First-principles data

aqueous half-reaction [Ru(C3H4N2)(H2O)5]³⁺ + e⁻ ⇌ [Ru(C3H4N2)(H2O)5]²⁺, ligand, in any protonation state: imidazole | ωB97M-V/SMD//B3LYP-D4 with no outer waters and a literature proton hydration energy (remark: this method missed its lab check; the method's mean absolute error on like measurements is 0.49 V) | standard electrode potential vs SHE: 0.97 V
aqueous half-reaction [Cu(C2H8N2)2(H2O)2]²⁺ + e⁻ ⇌ [Cu(C2H8N2)2]⁺ + 2 H2O, ligand, in any protonation state: ethylenediamine | ωB97M-V/C-PCM//B3LYP-D4 with no outer waters and a literature proton hydration energy (remark: the same calculation in ωB97M-V/SMD missed its lab check) | standard electrode potential vs SHE: 0.02 V